amorphous SiO2 with a surface OH density of 4.1 nm⁻², band of the O-H stretch of hydrogen-bonded OH bonded to Si (one mode per cell) at the reacting site after the step O-H* + O-HfBr3* → (O)2HfBr2* + HBr (earlier: HfBr4 binds at O-H and loses Br as HBr), 1.5 nm² supercell; rev-vdW-DF2 (remark: not checked against measurements; one small patch, and a learned potential made the glass; the product may have lower forms); infrared intensity I⊥ (per cell, field perpendicular to the surface plane): 1.1 km/mol
amorphous InGaZnO4 with a surface OH density of 6.9 nm⁻², band of the O-H stretch of weakly hydrogen-bonded OH bonded to two Zn (one mode per cell) at the reacting site before the step O-H* + O-MoO2Cl* → (O)2MoO2* + HCl (earlier: MoO2Cl2 binds at O-H and loses Cl as HCl), 1.2 nm² supercell; rev-vdW-DF2 (remark: not checked against measurements; one small patch, and a learned potential made the glass); infrared intensity I⊥ (per cell, field perpendicular to the surface plane): 33 km/mol
otherwise hydrogen-terminated Si(111) surface, band of the Si-Cl stretch of Cl bonded to Si (one mode per cell) at the reacting site after the step SiHCl3(g) → SiHCl2* + Cl* (at two neighbouring top atoms (bare Si and bare Si)), 1.2 nm² supercell; rev-vdW-DF2 (remark: not checked against measurements; the product may have lower forms); infrared intensity I⊥ (per cell, field perpendicular to the surface plane): 6.9 km/mol
β-Si3N4(0001) with 6.0 NH2/nm² and 6.0 NH/nm², band of the bend of NH bonded to two Si (the higher in wavenumber of 2 such; 3 modes per cell) at the reacting site after the step N-H* + SiHCl3 → N-SiHCl2* + HCl, 1.5 nm² supercell; PBEsol (remark: not checked against measurements; the product may have lower forms); infrared intensity I⊥ (per cell, field perpendicular to the surface plane): 150 km/mol
Ru(0001) with a (2×2) O adlayer at quarter-monolayer coverage in hcp hollows, band of the antisymmetric C-H stretch of CH3 bonded to C (2 modes per cell) at the reacting site after the step Pt(MeCp)Me3 → Pt(MeCp)Me2* + Me*, 1.0 nm² supercell; r2SCAN+rVV10 (remark: not checked against measurements; the product may have lower forms); infrared intensity I⊥ (per cell, field perpendicular to the surface plane): 2.5 km/mol
hydroxylated (001) face of monoclinic-phase HfO2 with bridge-bonded OH at an areal density of 7.6 nm⁻², band of the antisymmetric Hf-O stretch of O bonded to three Hf (mixed with the skeletal bend at Hf bonded to six O; skeletal bend at Hf bonded to seven O; the higher in wavenumber of 2 such; one mode per cell) at the reacting site before the step O-H* + O-HfCl3* → (O)2HfCl2* + HCl (earlier: HfCl4 binds at O-H and loses Cl as HCl; one surface proton had also moved), 1.1 nm² supercell; r2SCAN+rVV10 (remark: not checked against measurements); infrared intensity I⊥ (per cell, field perpendicular to the surface plane): 82 km/mol
hydroxylated α-Al2O3(0001), with 15.3 bridging OH per nm², band of the bend of OH bonded to two Al (the 2nd highest in wavenumber of 4 such; 2 modes per cell) at the reacting site after the step O-H* + Si(nPr)Cl3 → O-Si(nPr)Cl2* + HCl, 1.4 nm² cell; PBEsol (remark: not checked against measurements; the product may have lower forms; less sure, as it couples to atoms that were held; rough, from few k-points); infrared intensity per cell, sum of the two in-plane polarizations: 500 km/mol
pristine Mo(110) slab, band of the in-plane vibration of H bonded to three Mo (mixed with the up-and-down vibration of H bonded to three Mo; 2 modes per cell) at the reacting site before the step SiH3* → SiH2* + H* (earlier: SiH4 dissociates at its bond to H), 1.1 nm² supercell; PBEsol (remark: not checked against measurements); infrared intensity I⊥ (per cell, field perpendicular to the surface plane): 0.1 km/mol